MgCd3Te4 (space group P-43m), Ag on Mg's site by r2SCAN+rVV10, against HSE06's band edges -> acceptor transition level relative to the valence band maximum 0.48 eV, trap depth of the deepest defect level, relative to the nearest band edge 0.48 eV, classical energy barrier to non-radiative capture at the defect 2.48 eV
PbGa4O7 (space group C2/c) by r²SCAN -> net magnetic moment μ 0.0 μB per atom
BaInAlSe4 (space group P4/nbm) by r2SCAN+rVV10 -> shear modulus 16 GPa, Young's modulus 41 GPa
HfPdGe (210) (space group P21/m) by r²SCAN -> WF 4.4 eV
In2AlN3 (space group Cmc21) by HSE -> calculated min. direct gap 2.10 eV
Sr4RhPt (space group C2/c) by r²SCAN -> formation energy -0.5 eV/atom
Sc2GeSe (10-17) (space group R-3m) by r²SCAN -> WF 4.3 eV
MnFe4Ge (space group Cmmm) by r²SCAN -> formation energy 0.0 eV/atom